Computed values

Q: What does RPBE give for a (1 1 0) slab of Heusler Co2FeSn (space group No. 225) (remark: on (110), nearest to Co)?
A: The RPBE activation energy for H2 dissociation from the gas phase is 0.18 eV and the RPBE transition-state energy for H2 dissociation is 0.18 eV.

Task: estimate the RPBE result for the (201) surface of Sc3ZrN4 (space group Cmmm) (remark: on (201), next to N and Zr).
Answer: RPBE activation energy for H2 dissociation from the gas phase 0.719 eV, RPBE transition-state energy for H2 dissociation 0.72 eV and RPBE dissociative adsorption energy of H2 (adjacent fragments) 0.50 eV

Task: estimate the RPBE result for a (0 1 0) slab of orthorhombic Ti3CSb (space group No. 63) (remark: on the first side of (010), next to Ti).
Answer: RPBE activation energy for H2 dissociation from the gas phase 0.026 eV, RPBE energy barrier for H2 dissociation from the molecularly adsorbed state 0.17 eV, RPBE transition-state energy for H2 dissociation 0.03 eV and RPBE dissociative adsorption energy of H2 (adjacent fragments) -1.09 eV

Task: estimate the RPBE result for the (0001) surface of ZrAl8C7 (space group R-3m) (remark: on the second side of (0001), next to Al and C).
Answer: RPBE activation energy for H2 dissociation from the gas phase 0.972 eV, RPBE transition-state energy for H2 dissociation 0.97 eV and RPBE dissociative adsorption energy of H2 (adjacent fragments) 0.48 eV